Computed values

Formula; Functional; Result
the insertion of SiH(SiH3) into H3Si-SeH; MP2 (Psi4, basis: jun-cc-pV(Q+d)Z); ΔE‡ for insertion -65.04 kJ/mol
insertion Ga(CH3) + H3C–SiH3 → H3C–Ga(CH3)–SiH3; CCSD(T) at the basis limit; "ΔE‡ for insertion 139.45 kJ/mol; ΔE_rxn -58.50 kJ/mol; singlet–triplet gap of the inserting species 222.51 kJ/mol"
insertion CCl(NH2) + H3Si–SiH2CH3 → H3Si–CCl(NH2)–SiH2CH3; CCSD(T) (Psi4, basis: cc-pV(T+d)Z); ΔE‡ for insertion 37.42 kJ/mol
insertion Si(NH2)(GeH3) + H3Si–SH → H3Si–Si(NH2)(GeH3)–SH; CCSD(T) at the basis limit; "ΔE‡ for insertion 21.62 kJ/mol; ΔE_rxn -162.90 kJ/mol"
insertion B(OH) + H3CH2Si–SnH3 → H3CH2Si–B(OH)–SnH3; CCSD(T) at the basis limit; "ΔE‡ for insertion 43.26 kJ/mol; ΔE_rxn -158.58 kJ/mol"
the insertion of Si(SiH3)2 into H3Si-SiH3; CCSD(T) at the basis limit; "ΔE‡ for insertion 0.62 kJ/mol; ΔE_rxn -244.87 kJ/mol; singlet–triplet gap of the inserting species 46.36 kJ/mol"
insertion SiH2 + H3C–SiH3 → H3C–SiH2–SiH3; CCSD(T) (Psi4, basis: cc-pV(T+d)Z); ΔE‡ for insertion 55.66 kJ/mol
insertion GeH2 + H3Si–SiH3 → H3Si–GeH2–SiH3; CCSD(T) at the basis limit; "ΔE‡ for insertion 13.25 kJ/mol; ΔE_rxn -182.39 kJ/mol"
insertion Al(CH3) + H3Si–SiH2CH3 → H3Si–Al(CH3)–SiH2CH3; CCSD(T) at the basis limit; "ΔE‡ for insertion 81.23 kJ/mol; ΔE_rxn -106.36 kJ/mol"
insertion GaF + H3CH2Si–OH → H3CH2Si–GaF–OH; CCSD(T) at the basis limit; "ΔE‡ for insertion 145.44 kJ/mol; ΔE_rxn 35.39 kJ/mol"
insertion SiCl2 + H3Si–NH2 → H3Si–SiCl2–NH2; MP2 (Psi4); ΔE‡ for insertion 1.60 kJ/mol
insertion SiHF + H3Si–OH → H3Si–SiHF–OH; CCSD(T) (Psi4, basis: cc-pV(T+d)Z); ΔE‡ for insertion -9.77 kJ/mol